When monoclinic PdNb2S2Se4 in C2/m, #12 is calculated with DFT-r2SCAN, the density of states within about 0.2 eV of the Fermi level is 0.156 states/eV per atom.
We ran DFT-PBEsol on a (101)-oriented tetragonal Hf4NiSn surface in P4/mcc, #124 (film thickness 8.4 Å) and found that its density of states within about 0.2 eV of the Fermi level is 1.114 states/eV per atom.
When a (11-20)-oriented hexagonal LaRhGe surface in P63/mmc, #194 (film thickness 8.5 Å) is calculated with r2SCAN+SOC, the density of states within about 0.2 eV of the Fermi level is 0.590 states/eV per atom.
We ran LDA+SOC on a (101)-oriented tetragonal FeIn2S4 surface in I-42m, #121 (film thickness 4.9 Å) and found that its density of states within about 0.2 eV of the Fermi level is 0.666 states/eV per atom, its largest spin moment on one atom is 3.041 μB and its largest orbital moment on one atom, in size is 0.156 μB.
When ScZrRuIr in F-43m is calculated with DFT-HSE06, the density of states within about 0.2 eV of the Fermi level is 0.172 states/eV per atom.
We ran DFT (LDA) on a (11-20)-oriented rhombohedral Mg8LaSb6 surface in R-3, #148 (film thickness 8.1 Å) and found that its density of states within about 0.2 eV of the Fermi level is 0.295 states/eV per atom.
We ran DFT-PBEsol on the (11-20) surface of NbCrGaC in P63mc (7.5 Å film) and found that its density of states within about 0.2 eV of the Fermi level is 0.693 states/eV per atom, its spin polarisation near the Fermi level is 0.62 % and its largest spin moment on one atom is 1.191 μB.
When a (101)-oriented tetragonal VPt4 surface in I4/m, #87 (film thickness 9.8 Å) is calculated with DFT-r2SCAN, the density of states within about 0.2 eV of the Fermi level is 1.026 states/eV per atom.